r2SCAN+rVV10 predicts that C₃H₈BrNPd in P2₁/c has a VB1–VB2 splitting of 0.00 eV. r²SCAN predicts that KCu2VS4 in Ama2 has a VB1–VB2 splitting of 0.00 eV. r2SCAN+rVV10 gives Sr₃Ce₂ThP₆ in C2/m a VB1–VB2 splitting of 0.00 eV. r2SCAN+rVV10 gives C₁₄H₁₀N₆O₄Zn in Cc a VB1–VB2 splitting of 0.00 eV.